Simulation summary

crystal; space group; case; theory; remark; energy of the lowest plasmon for the best-conducting or the mean polarisation [eV]
triclinic Tl13Sb5O2; #2; wavelength: 633, thickness: 10; r2SCAN+rVV10, for the best-conducting or the mean polarisation; above a zero of ε1 at 0.22 eV that is too damped to count; 10.55